[DFT-PBEsol] NbPt2Pd6 (C2/m), (100) slab, 11.1 Å film: calculated band gap = 0.00 eV